{"compound": "first TS on the Si–O cleavage pathway for water attack on the SiO₂ model cluster Si(OSiH₃)(OH)₂-OSiH₃ in aqueous solution", "system": "1 further explicit water, in pure water, associative path; at this point: Si-O forms and 2 H transfers", "method": "B3LYP-D4/C-PCM", "Si-O distance (bond to the leaving group) [Å]": 1.764, "magnitude of the imaginary frequency [cm-1]": 587, "Si-O distance (forming bond) [Å]": 1.766, "angle between the forming bond and the bond to the leaving group [degrees]": 87}
{"compound": "the first transition state in the aqueous cleavage of the Si-O bond of SiF3-OAl(OH)3⁻ (a cluster model of a silicate of Al) by HF", "system": "3 further explicit waters, etchant at 1 mol/L, associative path; at this point: Si-F forms", "method": "B3LYP-D4/C-PCM", "Si-O distance (bond to the leaving group) [Å]": 1.576, "magnitude of the imaginary frequency [cm-1]": 118, "Si-F distance (forming bond) [Å]": 2.350, "angle between the forming bond and the bond to the leaving group [degrees]": 85}
{"compound": "first transition state in the aqueous cleavage of the Si-O bond of Si-OH at a corner of the cube Si8O12, whose other corners bear H (a cluster model of SiO2) by water", "system": "3 further explicit waters, in pure water, associative path; at this point: Si-O forms", "method": "B3LYP-D4/C-PCM", "Si-O distance (bond to the leaving group) [Å]": 1.652, "magnitude of the imaginary frequency [cm-1]": 118, "Si-O distance (forming bond) [Å]": 2.260, "angle between the forming bond and the bond to the leaving group [degrees]": 78}
{"compound": "second transition state in the aqueous cleavage of the Si-O bond of Si(OH)3-OSO2OH (a cluster model of SiO2 in sulfuric acid) by H3PO4 with H3O⁺", "system": "3 further explicit waters, etchant at 1 mol/L, its parts already together, associative path; at this point: H transfer", "method": "B3LYP-D4/C-PCM", "Si-O distance (bond to the leaving group) [Å]": 1.692, "magnitude of the imaginary frequency [cm-1]": 404}